Computed values

| crystal | case | method | remark | O 1s XPS binding energy shift (initial-state approximation) referenced to the mean of all O sites in the defect-free film [eV] | initial-state chemical shift of the O 1s XPS binding energy from the same atom's defect-free value [eV] |
|---|---|---|---|---|---|
| a-InGaZnO4 at a low density of 4.75 g/cm³ | O atom (bonded to 2 Ga and 1 Zn; 3.14 Å from the defect) at an O vacancy (charge 0; the missing O was bonded to 1 In, 1 Ga and 1 Zn; nearest metals In at 1.5 Å, Zn at 1.7 Å, Ga at 2.7 Å, Zn at 2.9 Å and Zn at 3.5 Å) | r2SCAN meta-GGA | not checked against measurements; a learned potential made the glass; includes a lasting rearrangement of the glass; with the core hole its sign may differ | -0.76 | -0.18 |